Calculated properties

Crystal	Case	Functional	Remark	Result
amorphous SiO2 with 4.1 OH per nm²	reaction O-H* + O-SiH2(NEt2)* → (O)2SiH2* + HNEt2 (later ligand exchange; following O-H* + SiH2(NEt2)2 → O-SiH2(NEt2)* + HNEt2; the grafted Si is bonded to one O of the surface), 1.45 nm² cell	RPBE//r²SCAN+rVV10	not checked against measurements; may be largely strain; one patch of a glass that a learned potential made	reaction energy (to the separated products) -0.74 eV; reaction energy (to the adsorbed products, before desorption) -0.04 eV; desorption energy of the gaseous product -0.70 eV
*SiHF3 → *SiHF2 + *F over Mo(321)	-	rev-vdW-DF2	not checked against measurements	reaction energy (each species adsorbed separately) -2.20 eV
*CH3C(CH)CHC(C)CH2 → *CH3C(C)CHC(C)CH2 + *H over Ru(10-15)	-	rev-vdW-DF2	not checked against measurements	reaction energy (each species adsorbed separately) -0.95 eV
cyclo[CH2CH2CH2CH2CH2CH2CH2CH2]* + * → cyclo[CH2CH2CH2CH2CH2CH2CH2CH]* + H* over Ir(111)	-	RPBE//rev-vdW-DF2	not checked against measurements	reaction energy (each species adsorbed separately) 0.13 eV
decomposition of adsorbed CH3C to adsorbed CH3 and adsorbed atomic carbon on Al-terminated Al3Ti(110)	-	rev-vdW-DF2	not checked against measurements	reaction energy (each species adsorbed separately) 0.75 eV
ligand-elimination step RhH* + H* → Rh* + H2* on Rh(111)	-	optB88-vdW//rev-vdW-DF2	this method puts whole depositions too far uphill	reaction energy (each species adsorbed separately) 0.59 eV
clean tungsten (110) surface	reaction Hf(MeCp)2Me(OMe) → C14H19HfO* + H* (by C-H scission; Hf(MeCp)2Me(OMe) = methoxo(methyl)bis(methylcyclopentadienyl)hafnium) at a full inhibitor layer of 3-hexyne (bound by hexyne → C6H9* + ½ H2; 3.4 per nm²), 1.48 nm² cell	r²SCAN+rVV10	not checked against measurements; a product has no bond to the surface, and might desorb	reaction energy (from the separated reactants to the adsorbed products) 0.28 eV
CCCC(a) → 2 C2(a) step on a tetragonal MoSi2(112) slab with Si termination	-	r²SCAN+rVV10//rev-vdW-DF2	not checked against measurements	reaction energy (each species adsorbed separately) 1.02 eV